Within HSEsol, monoclinic CaMg11Zn12Se24 (space group #6) is found to have a calculated energy band gap of 2.86 eV.
β-lead monoxide (space group #57) was studied in HSE06, where its calculated energy band gap equals 2.96 eV. Measurements on it find a band gap of 2.7 eV (orthorhombic, indirect).